compound; symmetry; system; theory; remark; result; experiment
ScGe2SbSe5; P3m1; -; rVV10; -; "elastic stiffness coefficient c33 37.73 GPa; elastic stiffness coefficient c44 19.06 GPa; Poisson's ratio (Hill) 0.277"; -
rock-salt GeS; Fm-3m; -; HSE06 hybrid DFT; -; theoretical band gap E_g 0.00 eV; GeS (orthorhombic distorted rocksalt, Pnma): band gap = 1.7 eV
H5NBr2; Imm2; -; r2SCAN+D3(BJ); -; minimum optical phonon frequency ω_min at the Γ point (imaginary modes negative) 62.74 1/cm; -
Be2Sn2PAs3; C2; -; mBJ; -; directional harmonic mean hole mass ⟨1/m_h*⟩⁻¹ 0.230 m0; -
Mg2Cu2AsP; Imma; -; rVV10; doubtful: it includes the strain energy of another functional's geometry; E_f -0.31 eV atom⁻¹; -
ordered Cs0.5Rb1.5S; P-4m2; -; HSE03; -; theoretical band gap E_g 2.58 eV; -
Ta2Se5; C2/c; -; r2SCAN meta-GGA; -; avg. 1NN shell distance (Se site) 2.595 angstrom; -
BiSbTe3; P21/m; -; HSE06 hybrid DFT; -; volume per atom 36.6 Å^3/atom; -
SrCuIn2Sn; I4mm; -; DFT-LDA; -; E_f -0.40 eV atom⁻¹; -
CdZn2S2Se; Imm2; -; optB88-vdW; -; E_f -0.83 eV atom⁻¹; -
Pb2O3; P21/c; -; r2SCAN meta-GGA; -; average distance from Pb to its 6 nearest neighbors 2.422 angstrom; -
CsRbLa2O4; P-6m2; ε_biax = +1.5% in the (0001) plane; r2SCAN meta-GGA; -; "a 3.807 angstrom; lattice parameter c 13.31 angstrom; volumetric mass density 5.567 g/cc; mean nearest-neighbour (NN) spacing 2.636 angstrom; smallest first-neighbour distance of rubidium 3.021 angstrom; longest center-to-vertex distance in the Rb coordination polyhedron 3.021 angstrom"; -
LuAg2In; Fm-3m; -; SCAN; -; volume per atom 19.8 Å^3/atom; -
MgSbSeSI; C2/m; -; DFT (PBEsol); -; "S-wave velocity of the polycrystalline material 2.185 km s⁻¹; Θ_D (elastic) 245.4 K"; -
BaYZn2Ge2; P-3m1; in the unit cell of BaCaZn2Ge2; DFT (PBEsol); -; "phonon-limited basal-plane resistivity at 300 K 62.77 μΩ-cm; c-axis ρ_e-ph at 300 K 322.2 μΩ-cm; electron-phonon coupling parameter 0.714; electron mean free path at 300 K 2.460 nm"; -
SrCdF4; I41/a; -; r2SCAN meta-GGA; -; low-frequency dielectric constant 7.9; -